{"formula": "CuInUTe3", "sg": "Cmcm", "xc": "HSE", "computed min. direct gap [eV]": 1.08}
{"formula": "CeUO4", "sg": "R-3m", "xc": "HSE", "computed min. direct gap [eV]": 1.66}
{"formula": "NaBiCd2F8", "sg": "I4/mmm", "xc": "HSE", "computed min. direct gap [eV]": 6.10, "computed E_gap with SO coupling [eV]": 5.22, "computed direct gap Eg,dir with spin-orbit coupling included [eV]": 5.70}
{"formula": "Ti2Pt2SnGe", "sg": "Pm", "xc": "r²SCAN", "computed min. direct gap [eV]": 1.00, "computed E_gap with SO coupling [eV]": 0.89}
{"formula": "LiAl2SbO6", "sg": "R3", "xc": "HSE", "computed min. direct gap [eV]": 5.17, "computed E_gap with SO coupling [eV]": 5.11, "computed direct gap Eg,dir with spin-orbit coupling included [eV]": 5.16}
{"formula": "K3PaSe4", "sg": "Cmmm", "xc": "HSE", "computed min. direct gap [eV]": 2.48, "computed E_gap with SO coupling [eV]": 2.01, "computed direct gap Eg,dir with spin-orbit coupling included [eV]": 2.30}
{"formula": "Li4MoO5", "sg": "P-1", "xc": "HSE", "computed min. direct gap [eV]": 4.25, "computed E_gap with SO coupling [eV]": 4.20}
{"formula": "HF (hydrogen fluoride)", "sg": "Cmcm", "xc": "HSE", "computed min. direct gap [eV]": 9.77, "computed E_gap with SO coupling [eV]": 9.77}
{"formula": "Ga2SeO6", "sg": "P4_2/mnm", "xc": "r²SCAN", "computed min. direct gap [eV]": 1.08}
{"formula": "K3CuGe4", "sg": "Pmmn", "xc": "r²SCAN", "computed min. direct gap [eV]": 1.23}
{"formula": "C15H9Br3N2O4S", "sg": "P-1", "xc": "HSE", "computed min. direct gap [eV]": 3.42, "computed E_gap with SO coupling [eV]": 3.41}
{"formula": "SmRhH6", "sg": "R-3m", "xc": "r²SCAN", "remark": "4f levels left out", "computed min. direct gap [eV]": 2.55}